We ran r2SCAN+D4 on NaGaSSe (#187) and found that its density of states within about 0.2 eV of the Fermi level is 0.465 states/eV per atom. We ran WC on MoP (#216) and found that its density of states within about 0.2 eV of the Fermi level is 1.074 states/eV per atom, its mean Fermi velocity is 2.752 10⁵ m/s, its spin polarisation near the Fermi level is -17.24 % and its largest spin moment on one atom is 0.837 μB.